Compound	Method	Remark	Formation energy per atom of monolayer 1 relative to the unstrained bulk metal (negative = wetting) [eV]	per-atom energy of added monolayer 2 with the unstrained bulk metal as zero [eV]	per-atom energy of added monolayer 3 with the unstrained bulk metal as zero [eV]	Difference in surface energy between the 1 ML-covered and clean substrate, film atoms referenced to the bulk metal [J/m²]	−E_ads per atom for the first monolayer, relative to free atoms (positive = bound) [eV]	Overlayer-to-subsurface energy difference per atom, E_sub − E_surf, for the first ML capped by one substrate layer [eV]
pseudomorphic Ti on Ag(111)	PBEsol	the same calculation in r2SCAN+rVV10 missed its lab check on wetting	0.69	-0.20	0.07	1.55	5.13	-0.58